| Crystal | System | Theory | Remark | Result |
|---|---|---|---|---|
| SiHBr2 adsorbed on Si-terminated HfSi(210) (axes b < c < a) | - | rev-vdW-DF2 | some starts fell apart, so it may be short-lived | shortest bond from adsorbate Br to surface Hf 2.75 Å; shortest bond from adsorbate Si to surface Hf 2.62 Å; longest Br-Si bond length within the adsorbate 2.49 Å; Si-H bond length within the adsorbate 1.51 Å |
| hydroxylated monoclinic HfO2(-111) (2.3 terminal OH and 2.3 bridging OH per nm²) with adsorbed SiBr4 | coverage 0.76 per nm², intact | r2SCAN+rVV10 | partly dissociated, with a bond stretched by over 18%; distant slab atoms move, so it may depend on the cell's size; at best metastable, as a reacted form is lower in r2SCAN+rVV10 | shortest bond from adsorbate Br to surface Hf 2.81 Å; shortest bond from adsorbate Si to surface O 1.71 Å; largest change in Br-Si bond length on adsorption 0.430 Å |